Task: estimate the r2SCAN+rVV10//rev-vdW-DF2 result for atomic Si adsorbed on Si-terminated Mo3Si(110) precovered with 4.4 Cl per nm² (1.35 nm² cell) (remark: the same calculation in rev-vdW-DF2 missed its lab check on clean surfaces).
Answer: reaction energy of formation from gaseous SiH4 and gaseous H2 -0.36 eV and change in adsorbate binding energy from the clean surface (positive = weakened, negative = strengthened) 0.16 eV

Q: What does G0W0@ωB97X-D3(BJ)//ωB97X-D3(BJ) give for gaseous PEt2 (name: diethylphosphorus) (remark: not checked against measurements)?
A: The binding energy of occupied level 7, counted from the highest, with levels of like energy grouped is 13.1 eV, the binding energy of occupied level 8, counted from the highest, with levels of like energy grouped is 13.6 eV, the binding energy of occupied level 9, counted from the highest, with levels of like energy grouped is 14.1 eV, the binding energy of occupied level 10, counted from the highest, with levels of like energy grouped is 15.2 eV, the binding energy of occupied level 11, counted from the highest, with levels of like energy grouped is 15.7 eV and the binding energy of occupied level 12, counted from the highest, with levels of like energy grouped is 17.1 eV.

Task: estimate the transition-state theory on r2SCAN+rVV10 result for the reaction O-La(C5H5)2* + O3 → O-La(C5H5)(C5H5O3)* (oxidant's insertion; following O-H* + LaCp3 → O-La(C5H5)2* + CpH; the grafted La is bonded to two O and two OH of the surface) on α-cristobalite SiO2(101) with 4.9 single silanols per nm² (1.63 nm² cell) (remark: not checked against measurements; one determinant describes ozone poorly; other bonds change too).
Answer: log10 of the gas-surface reaction rate in s⁻¹ per free site at a reactant gas pressure of 1 Torr and 100 °C 3.8, log10 of the gas-surface reaction rate in s⁻¹ per free site at a reactant gas pressure of 1 Torr and 200 °C 3.2, log10 of the gas-surface reaction rate in s⁻¹ per free site at a reactant gas pressure of 1 Torr and 300 °C 2.9 and log10 of the gas-surface reaction rate in s⁻¹ per free site at a reactant gas pressure of 1 Torr and 400 °C 2.7

Q: What does r2SCAN give for a regular Ga-O bond near the interface of SiO2 on the polar faces of GaN (0.0 Å into the GaN from interface 1, the Ga face, (0001), of GaN against SiO2, total charge 0, reaction: Ga-O + H2O → Ga-OH + H-O) (remark: one path at one site in one model; the end is hardly a minimum; only H's modes are counted, with one too many at the saddle; not checked against measurements)?
A: The change in forward barrier height due to zero-point energy, for hydrogen is -0.094 eV, the ΔZPE of the forward barrier for D is -0.067 eV, the ΔE_ZPE,rev (H) is -0.043 eV, the zero-point energy correction to the reverse barrier for deuterium is -0.030 eV, the ZPE correction to the reaction energy (H) is -0.051 eV and the zero-point energy correction to the reaction energy, with deuterium is -0.036 eV.

Q: What does ωB97X-D3(BJ) give for the gas-phase ligand exchange Ru(CH3)Cp(CO)2 + GeH4 → RuHCp(CO)2 + GeH3CH3?
A: The distance between the newly bonded Ru and H atoms in the first product is 1.58 Å, the Mayer bond order (MBO) of the newly formed Ru–H bond in the first product is 0.82, the q_Hirshfeld(Ru) in product 1 is 0.26 e, the length of the newly formed Ge–C bond in the second product is 1.95 Å, the Ge-C Mayer BO (bond formed, product 2) is 1.06 and the net charge on Ge in the second product from Hirshfeld population analysis is 0.28 e.

Task: estimate the r2SCAN on HSE06 geometries result for Al incorporated on the Hf sublattice paired with Ta incorporated on the Hf sublattice (Al_Hf–Ta_Hf) in o-hafnium oxide [Pca21, no. 29] (charge +1, spin 1/2, about C1 symmetry, nucleus: Hf with 7 O at 2.02 to 2.46 Å, 2.46 Å from the atom with the most spin) (remark: the electron may be partly the host's own; the isotropic part lacks core polarization).
Answer: ¹⁷⁷Hf Fermi contact hyperfine interaction -9.38 MHz and ¹⁷⁷Hf dipolar HFC A_dip (A∥ = A_iso + 2A_dip) 0.36 MHz

Task: estimate the G0W0@ωB97X-D3(BJ)//ωB97X-D3(BJ) result for gaseous YCp3 (name: tris(cyclopentadienyl)yttrium) (remark: not checked against measurements).
Answer: binding energy of occupied level 13, counted from the highest, with levels of like energy grouped 22.1 eV, binding energy of occupied level 14, counted from the highest, with levels of like energy grouped 26.4 eV and binding energy of occupied level 15, counted from the highest, with levels of like energy grouped 31.5 eV

Q: What does HSE06 give for t-Hf0.75Zr0.25O2:Ga (P42/nmc) with 12.5% Ga on the cation sublattice and 3.12% charge-compensating V_O on the O sublattice (stress-free, one quasi-random Hf21Zr7Ga4O62 cell) (remark: not checked against measurements; the tetragonal cell is distorted, and is tetragonal only on average)?
A: The average high-frequency dielectric constant ε∞ is 4.40.

Q: What does RPBE + harmonic transition-state theory on rescaled rev-vdW-DF2 geometries and vibrations give for fluorine in-diffusion at Ir(111) (1.7 F atoms/nm², from its most stable site on the surface to that 2.15 to 4.3 Å deep) (remark: not checked against measurements; the saddle leads to a state with a displaced host atom)?
A: The log₁₀ rate constant (s⁻¹) at 200 °C is -57.7, the log₁₀ rate constant (s⁻¹) at 300 °C is -45.5 and the log₁₀ rate constant (s⁻¹) at 400 °C is -36.9.

Task: estimate the HSE06+D3(BJ) result for a Mo vacancy near the amorphous HfO2/monolayer MoS2 interface (3.1 Å into the monolayer MoS2 from interface 2, at a site bonded to 6 S) (remark: one site in one model; a broken-symmetry spin state).
Answer: net spin moment of the cell at charge +4 0.00 μ_B, shortest S-S distance across the vacancy in charge state +4 2.07 Å and largest atomic Hirshfeld spin population, on S, charge state +4 -0.51 μ_B

Q: What does PBE0-D3(BJ)//ωB97X-D3(BJ) give for the gas-phase dissociative electron attachment e⁻ + TeMe(NiPr2) → Te(NiPr2)⁻ + CH3 (remark: not checked against measurements)?
A: The reaction threshold energy from thermochemistry at 0 K is 0.57 eV.

Task: estimate the rev-vdW-DF2 result for an ordered monolayer of the phosphonic acid C4H11O3P (R-PO(OH)2 → RPO3H* + ½ H2, R = butyl) on unmodified copper (110) (3.19 molecules per nm², 2 per cell).
Answer: number of gauche dihedrals in the tail chains 0 per cell, mean count of surface attachment bonds 3.5 per molecule and mean d(O_mol–Cu_surf) 2.12 Å